At the LAK on r2SCAN geometries level, hexagonal ZnO (P63mc) in which Ta substitutes for 1.39% of the Zn (dopant concentration 5.9×10²⁰ cm⁻³) (neutral dopants in a periodic supercell, lattice constants fixed at the undoped r2SCAN values, 3m site symmetry, without SOC) (remark: not checked against measurements; another form is close in energy, and other methods may prefer it) shows a mean energy of the Ta d level in the conduction band (above the valence band edge) of 4.04 eV, a bottom of the Ta d level in the conduction band (above the valence band edge) of 3.67 eV, a top of the Ta d level in the conduction band (above the valence band edge) of 4.40 eV, a filling of the Ta d level in the conduction band of 0.0 % and a share on Ta of the Ta d level in the conduction band of 39 %.